tetragonal BaSc5Ru4(001) in P4/nmm, tetragonal | r²SCAN | surface energy 0.32 J/m²
cubic Tl2Ta2O7(331) in Fd-3m, cubic | r²SCAN (remark: perhaps lowered by a distortion) | surface energy 0.95 J/m²
monoclinic Hf2Se(001) in C2/m, monoclinic | r2SCAN+rVV10 | surface energy 0.85 J/m²
BaNi12Be6 in R-3m, (12-32) surface, no spin | r²SCAN (remark: perhaps lowered by a distortion) | surface energy 1.94 J/m²
δ-Ni2Si(013), no spin | r²SCAN | surface energy 1.92 J/m²
LaIr in Cmcm, (111) surface | r2SCAN+rVV10 | surface energy 1.20 J/m²
ScHf10N12 in R3m, (0001) surface | r²SCAN | surface energy 0.14 J/m²
hexagonal HfZr2(21-31) in P6/mmm, hexagonal | r²SCAN | surface energy 2.09 J/m²
B19 AuCd(011) in Pmma, orthorhombic | r²SCAN | surface energy 0.70 J/m²
KSn2H in P3m1, (11-20) surface | r2SCAN+rVV10 | surface energy 0.64 J/m²
GaAs(311) | r2SCAN+rVV10 | surface energy 1.04 J/m²; vs lab value: GaAs (zinc-blende, F-43m): surface energy 0.86 J/m² ((110) face)
rhombohedral Ba2CuSi(0001) in R3m, rhombohedral | r²SCAN | surface energy 0.27 J/m²